DFT results

Pr2O2Te (space group P-3m1); DFT-r2SCAN (remark: doubtful: the cell isn't fully relaxed); magnetic moment: 0.8 μB/atom
Co7Sn intermetallic (space group Fm-3m); DFT-PBEsol; magnetic moment: 1.2 μB/atom
Fe2PdNi5 (space group Pbam), +1% biaxial strain in the (001) plane; N12; magnetic moment: 1.1 μB/atom
OsFeNi4 intermetallic (space group Pmmm); DFT-PBEsol; magnetic moment: 0.6 μB/atom